First-principles data

Q: What does r2SCAN+rVV10 give for the band of the bend of OH bonded to Ru and Si (mixed with the bend of OH bonded to Si; one mode per cell) at the reacting site before the step O-H* + O-Ru(EtCp)* → (O)2Ru* + EtCpH (earlier: Ru(EtCp)(dmpd) binds at O-H and loses dmpd as Hdmpd; dmpd = 2,4-dimethylpentadienyl) on OH-terminated amorphous SiO2 (4.1 OH nm⁻²) (cell area 1.5 nm²) (remark: such values missed their lab check in r2SCAN+rVV10; one small patch, and a learned potential made the glass)?
A: The harmonic frequency is 1076 cm⁻¹.

Task: estimate the PBEsol result for the band of the symmetric N-C stretch of CH3 bonded to N (2 modes per cell) at the reacting site after the step N-H* + HfCp(NMe2)3 → N-Hf(C5H5)(NMe2)2* + HNMe2 on β-phase Si3N4 (0001) surface with areal densities of 6.0 NH2/nm² and 6.0 NH/nm² (cell area 1.5 nm²) (remark: such values missed their lab check in r2SCAN+rVV10; the product may have lower forms).
Answer: intensity-weighted mean harmonic frequency 964 cm⁻¹